cadmium germanium nitride (R$\bar{3}$m, rhombohedral) | LDA (remark: doubtful) | static dielectric constant 44.3
aluminium, +2% uniaxial strain along [001] | r²SCAN | phonon-limited resistivity at 300 K 2.2 μΩ cm; vs lab value: unstrained Al (fcc, Fm-3m): resistivity 2.65 μΩ cm (300 K)
CsCl-type ruthenium monosilicide | PW91 | Drude plasma energy (mean over directions) 5.753 eV | resistivity times mean free path, ρλ (mean over directions) 16.37 10⁻¹⁶ Ω m²
cubic cadmium difluoride, +2.25% biaxial strain in the (001) plane | GGA-PBEsol | computed band gap 2.77 eV; vs lab value: unstrained CdF2 (Fm-3m): band gap 8.0 eV (approximate)